When a C dopant on a P site (C_P) in Al3GaP4 in No. 215 (ordered alloy) is calculated with DFT-r2SCAN, the carbon Bader net charge at a total defect charge of -1 is -2.56 e.
When interstitial C in rhombohedral LaAlO3 in R-3c is calculated with DFT-r2SCAN, the carbon Bader net charge at a total defect charge of +4 is 2.25 e, the carbon Bader net charge at a total defect charge of +3 is 1.58 e, the carbon Bader net charge at a total defect charge of +2 is 0.91 e, the carbon Bader net charge at a total defect charge of +1 is 0.54 e, the carbon Bader net charge at a total defect charge of 0 is -0.14 e and the carbon Bader net charge at a total defect charge of -1 is -0.67 e.